r2SCAN + T-matrix and Boltzmann transport run on zinc-blende GaAs in F-43m, Na on Ga's site, charge -2, no free-carrier scattering, 1e20 defects/cm³ (remark: this method missed its lab check on dopants that give free carriers; the defect's scattering is probably a little low) finished: mean defect-induced phonon scattering rate at 0.5 THz = 0.20 ns⁻¹, mean defect-induced phonon scattering rate at 1 THz = 6.2 ns⁻¹, mean defect-induced phonon scattering rate at 1.5 THz = 220 ns⁻¹, mean defect-induced phonon scattering rate at 2 THz = 110 ns⁻¹, mean defect-induced phonon scattering rate at 3 THz = 62 ns⁻¹, mean defect-induced phonon scattering rate at 4 THz = 18 ns⁻¹